DFT results

r2SCAN meta-GGA predicts that the (0001) facet of Cr-Ru compound CrRu3 [No. 194] (10.6 Å film) (remark: doubtful: the cells may be in different spin or electronic states, so their differences needn't come from the stated change) has a surface energy of 2.16 J/m2.
MACE-MPA-0 (machine-learned potential) predicts that the (10-10) surface of Sc2ZnAl3 [P63/mmc] (9.2 Å film) has a surface energy of 1.39 J/m2.
SevenNet-0 (machine-learned potential) predicts that the (110) facet of Ca-La-Ir compound Ca2La3Ir2 [No. 12] (11.2 Å film) has a surface energy of 0.62 J/m2.
MS1 gives the (100) facet of Ta-Pd compound TaPd [No. 129] (6.6 Å film) (remark: doubtful: it includes the strain energy of another functional's geometry) a surface energy of 2.66 J/m2.
DFT (PBEsol) predicts that the (110) facet of scandium chromium fluoride Sc2CrF8 [No. 12] (10.2 Å film) has a surface energy of 0.58 J/m2.
r2SCAN meta-GGA predicts that the (100) facet of Ba-Ca-Au compound BaCa2Au2 [No. 139] (7.2 Å film) has a surface energy of 0.52 J/m2.
HISS predicts that the (100) surface of RbAgO2 [Cmcm] (11.6 Å film) (remark: doubtful: it includes the strain energy of another functional's geometry) has a surface energy of 0.19 J/m2.
r2SCAN+D4 gives the (100) surface of InGa2Al3P6 [C2] (5.9 Å film) (remark: doubtful: it includes the strain energy of another functional's geometry) a surface energy of 1.11 J/m2.
DFT-LDA gives the (001) facet of scandium rhodium germanide Sc6Rh5Ge [No. 71] (13.7 Å film) (remark: doubtful: it includes the strain energy of another functional's geometry) a surface energy of 1.91 J/m2.
rev-vdW-DF2 predicts that the (11-20) facet of hafnium palladium phosphide Hf2PdP2 [No. 194] (7.8 Å film) (remark: doubtful: it includes the strain energy of another functional's geometry) has a surface energy of 1.56 J/m2.
r2SCAN meta-GGA predicts that the (010) facet of indium gallium arsenide InGaAs2 [No. 26] (14.4 Å film) has a surface energy of 0.57 J/m2.
BLYP predicts that the (100) facet of La-Ag-Al compound La6Ag5Al [No. 65] (7.9 Å film) (remark: doubtful: it includes the strain energy of another functional's geometry) has a surface energy of 0.65 J/m2.
PET-OMAD-S (machine-learned potential) predicts that the (010) facet of scandium gallium nitride ScGaN2 [No. 12] (6.2 Å film) (remark: doubtful: the cells may differ in a second way, such as a distortion that only some of them made, so their differences needn't come from the stated change) has a surface energy of 2.13 J/m2.
r2SCAN meta-GGA gives Ba3SiI2(010) [No. 70] (6.9 Å film) a surface energy of 0.29 J/m2.
MS0 predicts that the (101) facet of magnesium lanthanum nitride MgLa2N2 [No. 139] (10.8 Å film) (remark: doubtful: it includes the strain energy of another functional's geometry) has a surface energy of 1.00 J/m2.
DFT-LDA gives HfZrN2O(100) [No. 107] (8.0 Å film) (remark: doubtful: it includes the strain energy of another functional's geometry) a surface energy of 1.29 J/m2.